Simulation summary

Crystal  Space group  Theory  Theoretical band gap [eV]
ZrSn2SSe5  P3m1, No. 156  HSE06  1.0